Simulation summary

According to r²SCAN, orthorhombic TaSiAs (Pnma) has a B0 of 165 GPa.
At the r²SCAN level, tetragonal Ba₄Zr₂Nb₁₀O₁₇F₂ (I4/mmm) shows a V/N of 14.2 Å^3/atom.